DFT results

r²SCAN on r²SCAN+rVV10 geometries run on bare Co(0001), intact adsorbed HfBr4, coverage 1.19 per nm² finished: work function with the adsorbate present = 4.59 eV
HSE run on MgSe4Zn3 (P-43m), Ag_Mg, chemically ordered alloy finished: 0–0 transition energy for electron capture starting from charge state 0 = 2.03 eV, reorganisation energy λ for electron capture by a centre of charge 0 = 0.25 eV, mean phonon energy of the q → q − 1 electron-capture transition with q = 0 = 21 meV, lower bound on the Huang–Rhys factor S for electron capture in charge state 0 = 11.7, classical barrier for electron capture by multiphonon emission at a center of charge 0 = 3.23 eV, vertical emission energy for radiative electron capture by the 0 state = 1.79 eV